First-principles data

At the HSE06 level, CaAlNi4 [#216] shows a ΔHf of -0.12 eV per atom.